Calculated properties

crystal & system & method & remark & result \\
\hline
Rh(acac)(cod) adsorbed on Rh(211) precovered with 11.2 H per nm² & 1.78 nm² cell, acac: acetylacetonate, cod: 1,5-cyclooctadiene & rev-vdW-DF2 & this method missed its lab check on clean surfaces & binding energy to the surface (negative if bound) -2.23 eV; change in adsorbate binding energy from the clean surface (positive = weakened, negative = strengthened) 1.28 eV \\
amorphous Al2O3 on amorphous SiO2 & O atom (bonded to 1 H at 1.02 Å, 1 Si at 1.75 Å and 1 Al at 1.85 Å; bonded to the added H; 0.5 Å into the amorphous SiO2 from the interface) at interstitial H (charge +1; 0.1 Å into the amorphous Al2O3 from the interface) in a stack & r²SCAN ΔSCF on HSE06 geometries & atoms' shifts narrowly missed their lab check; one small model of the interface; includes a wider rearrangement of the stack & E$_B$(O 1s, with defect) − E$_B$(O 1s, same atom without defect) 2.36 eV \\
single silver atom supported on bare m-HfO$_2$($\bar{1}$11) & - & HSE06//r²SCAN+rVV10 & the same calculation in r2SCAN+rVV10 missed its lab check on barriers & lowest-barrier direction's hop activation energy 0.179 eV; activation energy for adatom hopping in the second easiest direction 0.204 eV \\
theta-Al$_2$O$_3$ & pair made of an O vacancy defect and a Si-for-Al substitution, charge 0, spin 1/2, on the Al site with 4 O at a mean 1.77 Å and the O site with 3 Al at a mean 1.79 Å, about C1 symmetry, nucleus: Al with 3 O at 1.81 to 1.87 Å and 1 Si at 2.45 Å, 2.99 Å from the atom with the most spin & DD-PBE0 on HSE06 geometries & - & ²⁷Al quadrupolar coupling constant -7.41 MHz; atomic spin population (Voronoi partitioning) 0.231 electrons \\